Calculated properties

Q: What does DFT-r2SCAN give for crystalline Ti3NbN4 on amorphous HfO2 (remark: a learned potential made the glass)?
A: The work function Φ of the detached electrode is 2.749 eV and the unrelaxed W$_{ad}$ is 1.830 J/m^2.

Q: What does r2SCAN with HSE06 band edges give for BeTe(001) with a Rh$_{2}$Ge overlayer (remark: this method failed a lab check: a barrier's change between two contacts on one III–V crystal; this method failed a lab check: a barrier's change between two nitrides or other such compounds on Si or Ge)?
A: The electron barrier height is 2.03 eV and the hole barrier height is 0.38 eV.

Q: What does DFT-r2SCAN give for C in place of Ge at the interface of TiGe2(010) on Ge(001) (1.24×10¹⁴ per cm²) (remark: another sort of site lies lower; the contact is strongly strained; an idealized interface; this method failed its lab check)?
A: The segregation energy relative to bulk germanium is -1.73 eV, the energy of segregation to the interface from within TiGe$_{2}$ is -2.60 eV and the partition energy ΔE$_{part}$ (TiGe$_{2}$ − Ge) is 0.87 eV.

Task: estimate the r2SCAN+rVV10 with HSE06 band edges result for Gd$_{2}$BiO$_{2}$(001)/SrTa$_{2}$O$_{6}$(100) (remark: this method failed a lab check: a barrier's change between two metals on one substrate; 4f levels left out).
Answer: electron barrier height 0.30 eV and hole barrier height 4.51 eV

Task: estimate the r2SCAN+rVV10 result for a Pt(111)/rhombohedral MoS$_{2}$(0001) stack.
Answer: minimum distance across the interface d$_{min}$ 2.44 Å and interface dipole 0.76 eV

Q: What does r2SCAN with HSE06 band edges give for H-terminated diamond(100) with a Be overlayer (remark: this method failed its lab check)?
A: The electron barrier height is 4.93 eV and the hole barrier height is 0.36 eV.

Q: What does DFT-r2SCAN give for an Al$_{2}$Si$_{2}$O$_{7}$/InGaAs$_{2}$ stack (remark: a learned potential made the glass; this method failed its lab check)?
A: The dielectric layer mass density is 2.375 g/cm³ and the high-frequency dielectric constant of the insulator is 2.264.

Q: What does r2SCAN+rVV10 give for an InTe(100)/SrTiO$_{3}$(100) stack?
A: The minimum distance across the interface d$_{min}$ is 2.09 Å and the interface dipole is 1.80 eV.

Task: estimate the DFT-r2SCAN result for LaPb3 on c-BN(110).
Answer: interface energy 2.73 J/m^2

Q: What does r2SCAN+rVV10 give for a ZnGeO$_{3}$(0001)/Ge$_{2}$As$_{2}$Te$_{5}$(0001) stack?
A: The separation work is 0.58 J/m^2, the minimum distance across the interface d$_{min}$ is 2.75 Å and the interface dipole is 0.81 eV.

Task: estimate the DFT-r2SCAN result for interfacial Sc occupying Ga or In lattice sites in the In$_{0.5}$Ga$_{0.5}$P/GaAs(001) heterostructure (0.78 × 10¹⁴ atoms per square centimeter).
Answer: energy of segregation to the interface from within GaAs -0.33 eV, energy of segregation to the interface from within In$_{0.5}$Ga$_{0.5}$P 0.12 eV and shift in band alignment of In$_{0.5}$Ga$_{0.5}$P with respect to GaAs 0.01 eV

Task: estimate the r2SCAN with HSE06 band edges result for Au3Zn on Si(110) (remark: this method failed its lab check).
Answer: electron barrier height 0.68 eV and hole barrier height 0.44 eV

Task: estimate the DFT-r2SCAN result for ZrAg on GaN(0001).
Answer: interface energy 0.28 J/m^2

Q: What does r2SCAN+rVV10 with HSE06 band edges give for Pbcn Mo2C(010) on F-43m LiAlSi(110) (remark: this method failed a lab check: a barrier's change between two metals on one substrate)?
A: The electron barrier height is 0.11 eV and the hole barrier height is 0.36 eV.

Q: What does r2SCAN with HSE06 band edges give for GaN(000-1) with a ScNi$_{2}$Ga overlayer (remark: this method failed its lab check)?
A: The electron barrier height is 0.77 eV and the hole barrier height is 2.38 eV.

Q: What does r2SCAN+rVV10 give for the Cd(0001)–Ti-terminated Ti$_{5}$Si$_{3}$(0001) interface?
A: The ideal work of separation (W$_{sep}$) is 2.45 J/m^2, the W$_{ad}$ (capped at 2γ_metal) is 0.92 J/m^2, the Young contact angle θ$_{Y}$ is 0 ° and the interlayer distance at the interface is 1.81 Å.

Task: estimate the r2SCAN+rVV10 with HSE06 band edges result for the CuPd(110)–CaMoO$_{4}$(112) interface.
Answer: electron barrier height 1.08 eV

Q: What does r2SCAN+rVV10 give for a FeSi(110)/Mg$_{2}$Ge(110) stack?
A: The separation work is 2.61 J/m^2, the minimum distance across the interface d$_{min}$ is 2.48 Å and the interface dipole is 1.64 eV.

Q: What does r2SCAN+rVV10 give for the Au(111)/WS$_{2}$ monolayer contact?
A: The work per unit area to rigidly separate the interface is 0.584 J/m^2, the equilibrium interlayer distance d$_{eq}$ is 2.914 Å, the work function Φ of the contact is 5.280 eV and the change in E$_{vac}$ after adding the 2D layer is -0.636 eV.

Q: What does r2SCAN+rVV10 with HSE06 band edges give for the AlInAs$_{2}$(100) [zincblende (110)]/LiB$_{3}$O$_{5}$(100) heterojunction?
A: The ΔE$_{v}$ (AlInAs$_{2}$ relative to LiB$_{3}$O$_{5}$) is 5.85 eV and the ΔE$_{c}$ (AlInAs$_{2}$ relative to LiB$_{3}$O$_{5}$) is -1.17 eV.

Q: What does r2SCAN with HSE06 band edges give for GaN(10-10) with a MnSi overlayer (remark: this method failed its lab check)?
A: The electron barrier height is 0.93 eV and the hole barrier height is 2.23 eV.

Task: estimate the r2SCAN+rVV10 with HSE06 band edges result for Yb(100)/TiO$_{2}$(112) (I4$_{1}$/amd) (remark: this method failed a lab check: a barrier's change between two metals on one substrate).
Answer: electron barrier height 0.17 eV and hole barrier height 3.42 eV

Q: What does DFT-HSE06 give for F-43m CuI(110) on I-42d CuInSe2(110) (remark: not checked against measurements)?
A: The ΔE$_{v}$ (CuI relative to CuInSe$_{2}$) is 0.11 eV and the ΔE$_{c}$ (CuI relative to CuInSe$_{2}$) is 1.92 eV.

Task: estimate the DFT-HSE06 result for Al in place of Si at the interface of TiN(111) on 4H-SiC(0001) (3.05×10¹⁴ per cm²) (remark: an idealized interface; the same calculation in r2SCAN failed its lab check on Si and Ge).
Answer: relative energy of the dopant on a bulk-like Si site in 4H-SiC, referenced to the main interface site 0.82 eV, relative energy of the substitutional impurity on the Si site in the third atomic layer of 4H-SiC, referenced to the main interface site 0.53 eV and energy of the impurity substituting for Si in the first atomic layer of 4H-SiC, relative to the main interface site 0.00 eV